First-principles data

We ran PBE on selenium-site chlorine (Cl_Se) in GeSe2 (germanium diselenide) (space group I-42d, #122) (sublattice concentration 1/16) and found that its total spin moment ms of the cell is 1 μ_B and its largest atomic spin magnetic moment is 0.076 μ_B.

When Ag3In2BiO6 (space group C2/m, #12) is calculated with HSE06, the theoretical Eg is 2.86 eV.

We ran revTPSS on RbCa2AsSe (space group I-4m2, #119) and found that its theoretical widest gap in the density of states around EF is 0.455 eV and its theoretical E_LUMO − E_HOMO is 0.455 eV.

When the (001) surface of Ni3Bi4 (space group C2/m) (16.6 Å film) is calculated with LDA, the density of states N(E) averaged over approximately EF ± 0.2 eV is 0.579 states/eV per atom.

We ran PBE+D3(BJ) on ZrSnTe4 (space group P2/m, #10) and found that its heat of formation is -0.46 eV/atom.

When yttrium-site barium (Ba_Y) in LaYO3 (lanthanum yttrium oxide) (space group P-3m1, #164) (doped with 16.7% barium) is calculated with HSEsol, the theoretical widest gap in the density of states around EF is 5.218 eV, the theoretical E_LUMO − E_HOMO is 0.000 eV, the total spin moment ms of the cell is 1 μ_B and the largest atomic spin magnetic moment is 0.155 μ_B.

We ran Stillinger-Weber (force field) on Cd3ZnTeSe3 (space group R3m, #160) and found that its transverse elastic wave velocity in the polycrystal is 2.244 km/s and its Debye temperature ΘD from the average sound velocity is 245.5 K.

We ran PBE on TiTaAl6 (space group C2/m, #12) (remark: doubtful: it includes the strain energy of another functional's geometry) and found that its heat of formation is -0.37 eV/atom.

We ran HSE06@PBE on a (001) film of Na3PS4 (about 14 Å thick (on the ordered crystal's own axes), with O for the outermost S) and found that its conduction band minimum below the vacuum level is 2.25 eV.

When a neutral Zr-on-Hf antisite in HfZrN2 (space group I41/amd) (32-atom cell) is calculated with PBEsol, the average outward relaxation of the first-neighbor shell around the defect is 0.034 Å and the largest atomic shift in the host crystal is 0.036 Å.

We ran RPBE on neutral hydrogen in an interstitial position (H_i) in CaGa2P2 (space group P63/mmc, #194) (30-atom simulation cell) (remark: doubtful) and found that its total spin moment ms of the cell is 0.409 μ_B and its largest atomic spin magnetic moment is 0.030 μ_B.

When the (110) surface of B2 WMo (space group Pm-3m) (4.4 Å film) is calculated with PBEsol, the surface formation energy is 3.21 J/m2.

When Bi2VSbO8 (space group P-1, #2) is calculated with PBE (remark: doubtful), the harmonic mean of the directional hole effective masses is 2.386 m0.

We ran PBE on the (0001) surface of hexagonal Na3Sb (space group P63/mmc) (18.9 Å film) and found that its VBM depth below vacuum is 2.86 eV. When Na3Sb (P63/mmc) is measured, the ionisation energy is 3.1 eV (film, effective photoemission threshold of photocathode).

When FeAl2B6 (space group C2/m) is calculated with optB88-vdW, the density of states N(E) averaged over approximately EF ± 0.4 eV is 0.261 states/eV per atom, the spin polarization around the Fermi energy is -16.70 % and the largest atomic spin magnetic moment is 1.861 μ_B.

We ran PBE+D3(BJ) on an atomically thin sheet of ordered In0.5Ga0.5Se (space group P-3m1, #164) (2 layers thick) and found that its cleaving energy is 0.29 J/m2.

We ran PBE on FeCoB2 (space group Pmc21, #26) and found that its magnetic moment is 0.28 Bohr magnetons per atom.

We ran r2SCAN on the (110) surface of Mg2Si (space group Fm-3m) (4.5 Å film) and found that its VBM depth below vacuum is 3.88 eV.

When NiClI (space group R3m, #160) is calculated with MACE-MPA-0+D3(BJ) (machine-learned potential), the average volume per atom is 24.4 Å3/atom.

When an atomically thin sheet of bulk Janus 3R-MoSSe (4 layers thick) is calculated with LDA, the cleaving energy is 0.30 J/m2.

When In4PN3 (space group P-43m, #215) is calculated with PBE, the average volume per atom is 18.4 Å3/atom.

When niobium-site zirconium (Zr_Nb) in VTaNbC3 (space group P3m1, #156) (sublattice concentration 1/4) is calculated with revTPSS (remark: doubtful: it includes the strain energy of another functional's geometry), the substitution energy E_sub is -0.67 eV.

We ran PW91 on the beta-LiAsSe2 (010) surface (5.4 Å thick) (remark: doubtful: it includes the strain energy of another functional's geometry) and found that its surface formation energy is 0.13 J/m2.

When Cs2CoNiCl6 (space group P-3m1) is calculated with PBE, the a is 7.398 Å and the cell length c is 5.957 Å.

We ran PET-OMAD-S (machine-learned potential) on TiNbGe2 (space group Cmmm, #65) (remark: without LO-TO splitting) and found that its highest phonon wavenumber at q = 0 (without LO–TO splitting) is 295 cm^-1.

When B2NP (space group R3m, #160) is calculated with PBE (remark: doubtful: the gap is so narrow that the bands may be inverted), the electron band mass is 0.41 m0.

When ordered Sn0.5Ge0.25Si0.25 (space group P3m1, #156) is calculated with PBE, the stiffness matrix element C33 is 102.0 GPa and the stiffness matrix element C44 is 22.48 GPa.

When platinum-site gallium (Ga_Pt) (next to 6 Cu and 6 Pt) in IrPt2Cu3 (space group P3m1, #156) (doped with 12.5% gallium) is calculated with PBE (remark: doubtful), the total spin moment ms of the cell is 0.038 μ_B.

When the β-germanium nitride (0001) surface (4.6 Å thick) is calculated with MACE-MPA-0 (machine-learned potential), the surface formation energy is 1.72 J/m2.

We ran PBEsol on neutral antisite silicon on the germanium sublattice (Si_Ge) in GeSi2O6 (space group C2, #5) (36-atom simulation cell) and found that its average outward relaxation of the first-neighbor shell around the defect is -0.121 Å and its largest atomic shift in the host crystal is 0.146 Å.

When HfMoAs2 (space group Imm2) is calculated with AM05 (remark: doubtful: it includes the strain energy of another functional's geometry), the heat of formation is -0.67 eV/atom.

When the ordered Hf0.5Zr0.5O2 (010) surface (space group Pmmn, #59) (5.4 Å thick) is calculated with LAK, the VBM depth below vacuum is 4.97 eV.